Ba1 Ca2 Li1 Sr1 (P4/mmm)
functional: PBEsol+D3(BJ)
DOS within ~0.2 eV of E$_F$: 1.379 states/eV per atom

Cs1 H1 Ni1 (Cmcm), using the FrNiH cell parameters
functional: DFT (LDA)
DOS within ~0.2 eV of E$_F$: 0.504 states/eV per atom

Al1 Ga1 Ge2 Sr1 (I-4m2)
functional: DFT-r2SCAN
remark: doubtful: it relaxed to a cell whose proportions differ from the given one's by over 8%
DOS within ~0.2 eV of E$_F$: 0.194 states/eV per atom
polarization-averaged intraband plasma energy: 3.128 eV
Drude ħω_p (ab-plane component): 3.084 eV
Drude plasma energy ħω_p along the c axis: 3.213 eV
directionally averaged resistivity–mean free path product: 41.83 10⁻¹⁶ Ω m²
bulk resistivity × MFP, basal plane: 44.57 10⁻¹⁶ Ω m²

Cd3 S2 Se2 Zn1 (R3m)
functional: AM05
DOS within ~0.2 eV of E$_F$: 0.209 states/eV per atom

Cu1 Pt7 (Fm-3m)
functional: rev-vdW-DF2
DOS within ~0.2 eV of E$_F$: 1.241 states/eV per atom

MgLu2IrO6 (R-3), on the lattice of MgLu2CoO6
functional: r²SCAN+rVV10
DOS within ~0.2 eV of E$_F$: 0.397 states/eV per atom
spin polarisation near the Fermi level: -87.96 %
max. atomic spin moment m$_s$: 0.489 μ_B

In1 Ni1 Pd1 Sc1 (F-43m)
functional: optB88-vdW
DOS within ~0.2 eV of E$_F$: 0.579 states/eV per atom
mean Fermi speed: 5.439 10⁵ m/s

C3 Ge1 Nb3 Sn1 (R3m)
functional: DFT-HSE06
DOS within ~0.2 eV of E$_F$: 0.493 states/eV per atom